Calculated properties

| crystal | symmetry | functional | magnetic moment per atom [μB per atom] |
|---|---|---|---|
| BaSr3Te2Se2 | P4/nmm | HSEsol | 0.0 |
| TaW4C5 | P63/mmc | r²SCAN | 0.0 |
| NiLa₂Si | Pmmn, orthorhombic | r²SCAN | 0.0 |
| Hf8CdAl2PbN5 | P3m1 | GGA-PBEsol | 0.0 |
| Hf8B16H | P3m1 | r²SCAN | 0.0 |
| Au₂Pt₆YNaB₂ | P6/mmm, hexagonal | r²SCAN | 0.0 |
| AlSrBaSbO₆ | F4̄3m, cubic | r²SCAN | 0.0 |
| MoW₂ZrScC₅ | Pmn2₁, orthorhombic | r²SCAN | 0.0 |
| Ac₅Si₃ | I4/mcm, tetragonal | r²SCAN | 0.0 |
| Sn₄InNi₃Sb | P3m1, trigonal | r²SCAN | 0.0 |
| PbBaS₄ | I4, tetragonal | r2SCANh | 0.0 |
| Cd₃S₃HCl | Pmn2₁, orthorhombic | r2SCAN+rVV10 | 0.0 |
| FeNi₁₉O₂₀ | C2/c, monoclinic | r2SCAN+U | 0.1 |
| Zr₉N₁₀ | R3m, rhombohedral | r²SCAN | 0.0 |
| Pt₂PdCo₃ | P6₃/mcm, hexagonal | r²SCAN | 1.2 |
| Co₃Si₇ | Im3̄m, cubic | r²SCAN | 0.0 |